{"formula": "CCH2CHCC* on Ir(100)", "xc": "rev-vdW-DF2", "nearest surface Ir distance from adsorbate C [Å]": 1.92, "d_max(C-C) within the adsorbate [Å]": 1.53, "C–H bond length in the adsorbate [Å]": 1.10}